Calculated properties

AuFO2Sr2 in R-3m, rhombohedral; r2SCAN+SOC; spin-splitting energy ΔE (VB) 0.00 meV; valence-band spin-splitting constant 0.00 eV Å; spin splitting of the conduction band 0.00 meV; CB spin-splitting coefficient α 0.00 eV Å
K3NpO4(OH)2·2H2O in P21/c, monoclinic; r2SCAN+SOC; spin-splitting energy ΔE (VB) 0.00 meV; valence-band spin-splitting constant 0.00 eV Å; spin splitting of the conduction band 0.00 meV; CB spin-splitting coefficient α 0.00 eV Å
Li4Y3AsS8 in R-3m; r2SCAN+SOC; spin-splitting energy ΔE (VB) 0.00 meV; valence-band spin-splitting constant 0.00 eV Å; spin splitting of the conduction band 0.00 meV; CB spin-splitting coefficient α 0.00 eV Å
(H3O)NO3·2H2O in P212121, orthorhombic; r2SCAN+SOC; spin-splitting energy ΔE (VB) 0.00 meV; spin splitting of the conduction band 0.00 meV
C17H38N4O3 in P1, triclinic; r2SCAN+SOC; spin-splitting energy ΔE (VB) 0.00 meV; spin splitting of the conduction band 0.00 meV
C22H12S4 in C2/c; r2SCAN+SOC; spin-splitting energy ΔE (VB) 0.00 meV; valence-band spin-splitting constant 0.00 eV Å; spin splitting of the conduction band 0.00 meV; CB spin-splitting coefficient α 0.00 eV Å
CdF6Na2Sr in P21/c, monoclinic; r2SCAN+SOC; spin-splitting energy ΔE (VB) 0.00 meV; valence-band spin-splitting constant 0.00 eV Å; spin splitting of the conduction band 0.00 meV; CB spin-splitting coefficient α 0.00 eV Å
Sr2Si2O5(OH)2·H2O in Fdd2, orthorhombic; r2SCAN+SOC; spin-splitting energy ΔE (VB) 0.00 meV; spin splitting of the conduction band 0.00 meV
AgInO8S2 in R-3, rhombohedral; r2SCAN+SOC; spin-splitting energy ΔE (VB) 0.00 meV; valence-band spin-splitting constant 0.00 eV Å; spin splitting of the conduction band 0.00 meV; CB spin-splitting coefficient α 0.00 eV Å
AcBr6Li2Rb in R-3, rhombohedral; r2SCAN+SOC; spin-splitting energy ΔE (VB) 0.00 meV; valence-band spin-splitting constant 0.00 eV Å; spin splitting of the conduction band 0.00 meV; CB spin-splitting coefficient α 0.00 eV Å
Ca3Ga4O9 in Cmm2, orthorhombic; r2SCAN+SOC; spin-splitting energy ΔE (VB) 0.00 meV; spin splitting of the conduction band 0.00 meV
LaO6ScTe in P-31c, trigonal; r2SCAN+SOC; spin-splitting energy ΔE (VB) 0.00 meV; valence-band spin-splitting constant 0.00 eV Å; spin splitting of the conduction band 0.00 meV; CB spin-splitting coefficient α 0.00 eV Å